Simulation summary

Within r2SCAN+D3(BJ), In2Al3N5 in R3m (+2% (0001) biaxial strain) is found to have a lowest ω_opt(Γ) (< 0 if imaginary) of 64.74 cm-1, an orientationally averaged electronic relative permittivity ε_r,∞ of 5.431 and a long-wavelength index of refraction (isotropic average) of 2.331.
ScTiNi4Al2 in P4/mmm (in the unit cell of ScTiCu4Al2) was studied in r²SCAN, where its mean nearest-neighbour (NN) spacing equals 2.595 Å and its average distance from the Ni site to its 14 nearest neighbors equals 2.802 Å.